First-principles data

With DFT-r2SCAN, we obtain for orthorhombic SbF3 (space group P2_12_12_1, orthorhombic) a calculated gap slope with log volume of 0.37 eV and a calculated least direct gap slope with log volume of -0.07 eV.
Calculations on rhombohedral Cr2PbTl2O8 (space group R-3m, rhombohedral) with DFT-r2SCAN yield a calculated gap slope with log volume of 3.56 eV and a calculated least direct gap slope with log volume of 1.83 eV.
With DFT-r2SCAN, we obtain for YB12H12 (space group C2/c) a calculated gap slope with log volume of 1.75 eV and a calculated least direct gap slope with log volume of 1.75 eV.